Simulation summary

- Pd2B on Si(001): DFT (r2SCAN) interface energy 0.04 J/m²
- Nb contact on ZnTe(001): DFT (r2SCAN) interface energy 0.61 J/m²
- TaAl₃ contact on AlGaSb₂(001): DFT (r2SCAN) interface energy 1.38 J/m²
- NbIr contact on InGaP₂(001): DFT (r2SCAN) interface energy 0.51 J/m²
- CuS on AlN(0001): DFT (r2SCAN) interface energy 1.88 J/m²
- Co2Si on 6H-SiC(000-1): DFT (r2SCAN) interface energy 2.02 J/m²
- ScAu on Ge(110): DFT (r2SCAN) interface energy 0.06 J/m²
- Y₅Sn₃ contact on InAs(001): DFT (r2SCAN) interface energy -1.07 J/m²
- ScRh₃ contact on Ge(001): DFT (r2SCAN) interface energy -0.28 J/m²
- Rh2Ge on CdSe(000-1): DFT (r2SCAN) interface energy 0.96 J/m²
- Ti₅Si₃ contact on Si(110), with segregated Sb: DFT (r2SCAN) interface energy 0.68 J/m²
- NiSb₂ contact on InGaP₂(001): DFT (r2SCAN) interface energy 0.71 J/m²
- TiTe contact on 6H-SiC(0001̄): DFT (r2SCAN) interface energy 1.48 J/m²
- Y₂Au contact on AlGaAs₂(001): DFT (r2SCAN) interface energy -1.17 J/m²
- ZrSi₂ contact on BeTe(001): DFT (r2SCAN) interface energy 0.25 J/m²
- MgAu contact on AlN(101̄0): DFT (r2SCAN) interface energy 1.81 J/m²
- NbH2 on Ge(001): DFT (r2SCAN) interface energy 1.17 J/m²
- In contact on GaSb(001): DFT (r2SCAN) interface energy 0.28 J/m²
- MoPt₂Si₃ contact on CdSe(0001̄): DFT (r2SCAN) interface energy 0.81 J/m²
- Ca contact on Si(001): DFT (r2SCAN) interface energy -0.51 J/m²
- PdCu contact on AlGaN₂(0001): DFT (r2SCAN) interface energy 1.46 J/m²
- ScAu contact on ZnO(101̄0): DFT (r2SCAN) interface energy -3.35 J/m²
- PdGa₅ contact on AlN(0001̄): DFT (r2SCAN) interface energy 1.57 J/m²
- Os contact on AlP(001): DFT (r2SCAN) interface energy 1.87 J/m²
- NiAs contact on InAlP₂(001): DFT (r2SCAN) interface energy 0.81 J/m²
- PdSi contact on Si(110), with segregated As: DFT (r2SCAN) interface energy 0.83 J/m²
- TiPt₈ contact on GaN(0001): DFT (r2SCAN) interface energy 0.68 J/m²
- LaSi contact on Ge(001): DFT (r2SCAN) interface energy -0.27 J/m²
- YGa contact on Si(001): DFT (r2SCAN) interface energy 0.09 J/m²
- GdB₆ contact on 3C-SiC(110): DFT (r2SCAN) interface energy 2.06 J/m²
- K contact on BAs(001): DFT (r2SCAN) interface energy -0.19 J/m²
- Ta₂B contact on InGaP₂(110): DFT (r2SCAN) interface energy 0.96 J/m²